At the PBEsol level, tetragonal TaV3CN3 (#99) (on the lattice of TaNb3CN3) shows a density of states within about 0.2 eV of the Fermi level of 0.835 states/eV per atom, a spin polarisation near the Fermi level of 4.18 % and a largest spin moment on one atom of 0.857 μB.
According to r²SCAN, tetragonal Au2CuSbSe4 (#121) has a density of states within about 0.2 eV of the Fermi level of 0.428 states/eV per atom.